First-principles data

r2SCAN predicts that the point defect H$_\text{i}^{0}$ in tetragonal FeZr$_2$ [I4/mcm] (24-atom cell, Zr-rich) has a defect formation enthalpy ΔH$_f$ of -0.38 eV.
WC gives the point defect Cu$_\text{i}^{0}$ in scheelite-type bismuth arsenate (24-atom cell, from the pure elements) (remark: doubtful: it includes the strain energy of another functional's geometry) a defect formation enthalpy ΔH$_f$ of 3.30 eV.
PET-OMat-S (machine-learned potential) gives the point defect V$_\text{Mg}^{0}$ in a sheet of SnMg$_2$Br$_6$ (27-atom cell, from the pure elements) a defect formation enthalpy ΔH$_f$ of 4.32 eV.
PBE+D3(BJ) predicts that the point defect O$_\text{i}^{0}$ in trigonal ordered HfS$_{1.5}$Te$_{0.5}$ [P3m1] (24-atom cell, from the pure elements) has a defect formation enthalpy ΔH$_f$ of -1.44 eV.